Simulation summary

r2SCAN meta-GGA predicts that interstitially incorporated In in amorphous Ru₅₀Zr₅₀ (largest interstitial voids as initial sites, relaxed, arithmetic mean over sites) (remark: a learned potential made the glass) has a q_Bader(In) at the lowest-barrier saddle point of -0.50 e, a volume enclosed by the zero-flux surfaces around In at the lowest-barrier hop's saddle point of 23.5 Å3, an In magmom at the transition state of the easiest hop of 0 μB and a first-neighbor distance of In at the saddle of the hop with the lowest activation energy of 2.68 Å.
HSE06 (relaxed in HSE06) predicts that Cl_O in amorphous In-Ga-Zn-O (In:Ga:Zn = 1:4:1) (O site with d(O–Ga) = 1.91 Å, d(O–Zn) = 1.92 Å, d(O–In) = 2.44 Å in the defect-free cell) (remark: a learned potential made the glass; not checked against measurements; one site in one model) has a Fermi level, counted upwards from the conduction band minimum, at which the ion takes two electrons and parts into a neutral O vacancy and a distant ion (charge +1) of 0.62 eV.
BEEF-vdW on rev-vdW-DF2 geometries predicts that an ordered monolayer of the sulfonic acid C10H5F17O3S (R-SO3H → RSO3* + ½ H2, R = 1H,1H,2H,2H-perfluorodecyl) on bare Ru(0001) (3.17 molecules per nm², 2 per cell) (remark: not checked against measurements) has an energy of reaction per attached molecule starting from the unfunctionalised substrate and the gas (negative if downhill) of -2.24 eV and a work function of the unfunctionalized surface of 5.24 eV.
r2SCAN ΔSCF on r2SCAN+rVV10 geometries predicts that an N atom (bonded to 2 C and Hf; one of 2 alike) of intact adsorbed Hf(NMe2)4 on bare β-Si3N4(10-10) (coverage 0.76 per nm²) (remark: not checked against measurements; at best metastable, as a reacted form is lower; a bond of the surface opens) has a N 1s core-level shift with respect to N bound to 2 C and Hf in gas-phase Hf(NMe2)4 of 1.56 eV, an initial-state term of ΔEB(N 1s), referenced to N coordinated to 2 C and Hf in the free Hf(NMe₂)₄ molecule of 2.59 eV and a final-state contribution to the N 1s binding energy shift relative to N bonded to 2 C and Hf in gas-phase Hf(NMe2)4 of -1.03 eV.